Simulation summary

Task: estimate the transition-state theory on rev-vdW-DF2//r²SCAN+rVV10 (no better than guessing on published processes) result for the initial uptake of tricarbonyl(trimethylenemethane)ruthenium after the inhibitor aniline (100 Pa; a layer with a one-molecule gap in each cell wherever it stays) on clean Mo(110) surface versus an a-SiO2 surface with 4.1 OH groups per nm² (precursor partial pressure 10 Pa) (remark: this method missed its lab check on sticking probabilities; first steps on ideal surfaces, not a film's selectivity; one patch of a glass that a learned potential made; the reference surface relaxed to a lower form; the slab has a lower form; this approach missed its lab check on selectivity; uptake on Mo(110) may be too high).
Answer: base-10 logarithm of the uptake rate on Mo(110) relative to SiO2 at 150 °C 8.7